Calculated properties

- Ga₃Al₃Sb₂P₄ (space group Cm, monoclinic): GGA-PBEsol mixing enthalpy with respect to Cm GaAlP₂ and Cm GaAlSb₂ 30.16 meV atom⁻¹